| Crystal | System | Method | Remark | Result |
|---|---|---|---|---|
| reaction Ru(tmm)* → Ru* + tmm* on Ru(10-11) | tmm: trimethylenemethane | r²SCAN+rVV10//rev-vdW-DF2 | the same calculation in rev-vdW-DF2 missed its lab check; an earlier saddle may be higher | activation barrier relative to the adsorbed reactant 0.36 eV |
| the reaction CH3CH2OH* → CH3CHOH* + H* on Mo(110) | - | r²SCAN+rVV10//rev-vdW-DF2 | the same calculation in rev-vdW-DF2 missed its lab check | activation barrier relative to the adsorbed reactant 0.69 eV; apparent activation energy relative to the gas-phase reactant -0.38 eV |